Simulation summary

1L MgCl2 on 1L PtS2 in parallel orientation with AbC BcA registry, stacking listed bottom to top, anions in uppercase, layers strained to a common in-plane lattice constant
functional: rev-vdW-DF2
remark: not checked against measurements
relative stacking energy (AbC AbC taken as zero): 2.28 meV per unit cell
vertical separation between the closest atomic planes of neighboring layers: 3.095 Å
ΔV (top vacuum − bottom vacuum): 149.9 mV
interlayer shear mode (SM) frequency for rigid layers: 17.9 1/cm
interlayer breathing mode frequency in the rigid-layer approximation: 37.0 1/cm

bilayer of HfSSe (S-Hf-Se from the bottom) in AbC CaB stacking, registry given bottom first, anions in caps
functional: DFT (LDA)
remark: not checked against measurements
relative stacking energy (AbC AbC taken as zero): 76.13 meV per unit cell
vertical separation between the closest atomic planes of neighboring layers: 3.454 Å
ΔV (top vacuum − bottom vacuum): -131.6 mV

PtSe2 monolayer capped by ZrSSe (Se-Zr-S from the bottom), with the cap layer shifted 5/6 of the long in-plane cell diagonal from AbC CaB stacking, sites lettered from the bottom, anions upper-case, strained to a shared lattice, AbC AbC at 1/3
functional: r2SCAN+rVV10
remark: not checked against measurements
relative stacking energy (AbC AbC taken as zero): 63.77 meV per unit cell
vertical separation between the closest atomic planes of neighboring layers: 3.490 Å
ΔV (top vacuum − bottom vacuum): -25.5 mV

SnSSe (Se-Sn-S from the bottom) on ZrS2 bilayer in AbC BcA stacking, stacking listed bottom to top, anions in uppercase, layers strained to a common in-plane lattice constant
functional: HSE06-D3(BJ) on r2SCAN+rVV10 geometries
remark: not checked against measurements; sensitive to the layer spacing, which this method didn't relax
relative stacking energy (AbC AbC taken as zero): 20.63 meV per unit cell

a parallel bilayer of CdI2-type ZnBr2 on PtSe2 with its upper layer shifted 1/6 of the cell's long diagonal from AbC CaB stacking, sites lettered from the bottom, anions in capitals, strained to a common lattice, AbC AbC is at 1/3
functional: r2SCAN+rVV10
remark: not checked against measurements
relative stacking energy (AbC AbC taken as zero): 38.75 meV per unit cell
vertical separation between the closest atomic planes of neighboring layers: 3.596 Å
ΔV (top vacuum − bottom vacuum): 122.0 mV